Simulation summary

We ran PBE0-D3(BJ)//ωB97X-D3(BJ) on the gas-phase dissociative electron attachment e⁻ + CH2=NH → CH2 + NH⁻ (parent molecule: methanimine) (remark: not checked against measurements) and found that its thermochemical threshold energy at 0 K is 6.31 eV.
When the gas-phase ion-pair formation e⁻ + SiF4(thf) → SiF4⁻ + THF⁺ + e⁻ (thf: tetrahydrofuran) is calculated with B2GP-PLYP-D3(BJ)//ωB97X-D3(BJ) (remark: not checked against measurements), the thermochemical threshold energy at 0 K is 9.97 eV.
When dissociative electron attachment to gas-phase VO(NH₂)₂ yielding O⁻ and V(NH₂)₂ is calculated with r2SCAN-D4//ωB97X-D3(BJ) (remark: not checked against measurements), the thermochemical threshold energy at 0 K is 5.52 eV.
We ran ωB97M-V//ωB97X-D3(BJ) on the gas-phase dissociative electron attachment e⁻ + B(SiCl3)Cl2 → B(SiCl3)Cl + Cl⁻ (remark: not checked against measurements) and found that its thermochemical threshold energy at 0 K is 1.56 eV.
We ran ωB97M-V//ωB97X-D3(BJ) on the gas-phase dissociative ionization e⁻ + RhCp(cod) → RhCp⁺ + cod + 2 e⁻ (cod: 1,5-cyclooctadiene) (remark: not checked against measurements) and found that its thermochemical threshold energy at 0 K is 9.94 eV.
We ran r2SCAN-D4//ωB97X-D3(BJ) on the gas-phase dissociative ionization e⁻ + Hf(SiMe3)(OMe)3 → Hf(OMe)3⁺ + SiMe3 + 2 e⁻ (remark: not checked against measurements) and found that its thermochemical threshold energy at 0 K is 8.57 eV.
When the gas-phase dissociative electron attachment e⁻ + Sn(SiMe3)Cl3 → SnCl3 + SiMe3⁻ is calculated with r2SCAN-D4//ωB97X-D3(BJ) (remark: not checked against measurements), the thermochemical threshold energy at 0 K is 2.20 eV.
We ran ωB97M-V//ωB97X-D3(BJ) on the gas-phase ion-pair formation e⁻ + Sn(dmamp)2 → Sn(dmamp)⁺ + dmamp⁻ + e⁻ (dmamp: 1-dimethylamino-2-methyl-2-propoxo) (remark: not checked against measurements) and found that its thermochemical threshold energy at 0 K is 7.47 eV.
We ran B2GP-PLYP-D3(BJ)//ωB97X-D3(BJ) on the gas-phase dissociative electron attachment e⁻ + In(OSiH3) → In⁻ + SiH3O (remark: not checked against measurements; an atom's spin-orbit lowering may be too small) and found that its thermochemical threshold energy at 0 K is 4.31 eV.
We ran B2GP-PLYP-D3(BJ)//ωB97X-D3(BJ) on the gas-phase dissociative ionization e⁻ + RuMeF3 → RuF3 + CH3⁺ + 2 e⁻ (remark: not checked against measurements; a ground state's spin is unsure) and found that its thermochemical threshold energy at 0 K is 11.82 eV.
When the gas-phase dissociative electron attachment e⁻ + LaH(vinyl)2 → LaH(vinyl) + C2H3⁻ is calculated with ωB97M-V//ωB97X-D3(BJ) (remark: not checked against measurements), the thermochemical threshold energy at 0 K is 2.79 eV.
We ran ωB97M-V//ωB97X-D3(BJ) on electron-attachment-induced dissociation of gaseous GaF₃(thf) into F and a loose complex of fragments with overall formula GaF₂(thf)⁻ (thf: tetrahydrofuran) (remark: not checked against measurements) and found that its thermochemical threshold energy at 0 K is 3.15 eV.
When the gas-phase ion-pair formation e⁻ + GaH2Ph → GaHPh⁺ + H⁻ + e⁻ is calculated with B2GP-PLYP-D3(BJ)//ωB97X-D3(BJ) (remark: not checked against measurements), the thermochemical threshold energy at 0 K is 9.09 eV.
We ran CCSD(T)//ωB97X-D3(BJ) on the gas-phase dissociative ionization e⁻ + GeH3(CF3) → GeH3 + CF3⁺ + 2 e⁻ (remark: not checked against measurements) and found that its thermochemical threshold energy at 0 K is 12.34 eV.
When the gas-phase dissociative electron attachment e⁻ + Hf(OiPr)3 → Hf(OiPr)2 + OiPr⁻ is calculated with PBE0-D3(BJ)//ωB97X-D3(BJ) (remark: not checked against measurements), the thermochemical threshold energy at 0 K is 3.31 eV.
When the gas-phase dissociative ionization e⁻ + AlMe(PH3) → Al(PH3)⁺ + CH3 + 2 e⁻ is calculated with ωB97M-V//ωB97X-D3(BJ) (remark: not checked against measurements), the thermochemical threshold energy at 0 K is 8.14 eV.
We ran PBE0-D3(BJ)//ωB97X-D3(BJ) on the gas-phase dissociative ionization e⁻ + CH2=CF → CF + CH2⁺ + 2 e⁻ (parent molecule: 1-fluorovinyl radical) (remark: not checked against measurements) and found that its thermochemical threshold energy at 0 K is 15.94 eV.
When the gas-phase dissociative electron attachment e⁻ + ReO2Me → Re(O)Me + O⁻ is calculated with ωB97M-V//ωB97X-D3(BJ) (remark: not checked against measurements), the thermochemical threshold energy at 0 K is 5.22 eV.
When the dissociation of gas-phase AuCl(NH₃) on electron capture into neutral Cl and a loose fragment complex of overall formula Au(NH₃)⁻ is calculated with CCSD(T)//ωB97X-D3(BJ) (remark: not checked against measurements), the thermochemical threshold energy at 0 K is 2.31 eV.
We ran B2GP-PLYP-D3(BJ)//ωB97X-D3(BJ) on the Ta⁺ + O⁻ ion-pair channel in gas-phase electron–TaO collisions (remark: not checked against measurements; an atom's spin-orbit lowering may be too small) and found that its thermochemical threshold energy at 0 K is 14.30 eV.
When the gas-phase dissociative electron attachment e⁻ + Rh(NMe2)2 → Rh(NMe2) + NMe2⁻ is calculated with B2GP-PLYP-D3(BJ)//ωB97X-D3(BJ) (remark: not checked against measurements), the thermochemical threshold energy at 0 K is 2.43 eV.
When the gas-phase dissociative ionization e⁻ + Htriaz → (CH3)2CHNN + NHiPr⁺ (rearranged) + 2 e⁻ (parent molecule: 1,3-diisopropyltriazene) is calculated with B2GP-PLYP-D3(BJ)//ωB97X-D3(BJ) (remark: this method's mean absolute error is over its lab check's limit), the thermochemical threshold energy at 0 K is 6.71 eV.
We ran r2SCAN-D4//ωB97X-D3(BJ) on the gas-phase ion-pair formation e⁻ + GaMe3(AsH3) → GaMe2(AsH3)⁺ + CH3⁻ + e⁻ (remark: not checked against measurements) and found that its thermochemical threshold energy at 0 K is 8.45 eV.
When the electron-induced ion-pair dissociation of gaseous PtCl(CO) into CO⁺ and PtCl⁻ is calculated with PBE0-D3(BJ)//ωB97X-D3(BJ) (remark: not checked against measurements), the thermochemical threshold energy at 0 K is 14.65 eV.